{"formula": "amorphous SiO2 with 4.1 OH per nm²", "case": "reaction O-H* + Ru(tmm)(CO)3 → O-Ru(CO)3(tmm·H)* (Ru(tmm)(CO)3 = tricarbonyl(trimethylenemethane)ruthenium) at a full inhibitor layer of benzotriazole (bound by benzotriazole + OH* → C6H4N3* + H2O; 2.1 per nm²), 1.45 nm² cell, gas at 10 Pa", "xc": "transition-state theory on rev-vdW-DF2//r²SCAN+rVV10", "remark": "not checked against measurements; one patch of a glass that a learned potential made; the slab has a lower form; with estimated vibrations", "log10(k/s⁻¹) from the adsorbed state at 250 °C": -1.8}